Computed values

Q: What does DFT-r2SCAN give for MgNiZn in Imma?
A: The field gradient Vzz (Mg) is 0.44 ×10²¹ V/m², the field gradient's asymmetry (Mg) is 0.57, the quadrupole coupling size (Mg) is 2.14 MHz, the highest NQR line (Mg) is 0.608 MHz, the field gradient Vzz (Ni) is -5.00 ×10²¹ V/m² and the field gradient's asymmetry (Ni) is 0.02.

Q: What does DFT-r2SCAN give for the scandium iron ruthenium silicide ScFeRuSi2 in #119?
A: The field gradient Vzz (Ru) is 2.22 ×10²¹ V/m², the field gradient's asymmetry (Ru) is 0.16, the quadrupole coupling size (Ru) is 24.7 MHz, the highest NQR line (Ru) is 7.38 MHz, the field gradient Vzz (Si) is -0.53 ×10²¹ V/m² and the field gradient's asymmetry (Si) is 0.08.

Q: What does DFT-r2SCAN give for TiNbAl in P63/mmc?
A: The field gradient Vzz (Ti) is 2.85 ×10²¹ V/m², the field gradient's asymmetry (Ti) is 0.00, the quadrupole coupling size (Ti) is 17.0 MHz, the highest NQR line (Ti) is 3.65 MHz, the field gradient Vzz (Nb) is 3.35 ×10²¹ V/m² and the field gradient's asymmetry (Nb) is 0.00.

Q: What does DFT-r2SCAN give for the yttrium copper titanium sulfide Y2CuTiS5 in #36?
A: The field gradient Vzz (Cu) is 5.96 ×10²¹ V/m², the field gradient's asymmetry (Cu) is 0.27, the quadrupole coupling size (Cu) is 31.7 MHz, the highest NQR line (Cu) is 16.0 MHz, the field gradient Vzz (Ti) is 2.39 ×10²¹ V/m² and the field gradient's asymmetry (Ti) is 0.45.